crystal & system & theory & remark & result \\
\hline
free-standing (011) slab of polar orthorhombic (Pca21) ZrO2 with 8 cation layers & [001] polar axis, added O coverage of 3 per 38 Å² on each face, bound as peroxide & one-shot HSE06 on r2SCAN+rVV10 orbitals and geometries & not checked against measurements; the bare film is only metastable & change in ionisation energy from the bare film (from the bulk band edge, mean of both faces) 2.08 eV \\
the reaction HCOOH* → CHOH* + O* on Mo(110) precovered with 2.7 N(CH3)2 per nm² & 1.12 nm² cell & rev-vdW-DF2 & this method missed its lab check on clean surfaces' barriers; the barrier may be too high, as the path starts above the reactants' lowest state; any barrier to entering the layer is left out & energy of the transition state relative to the gas-phase reactant -1.23 eV \\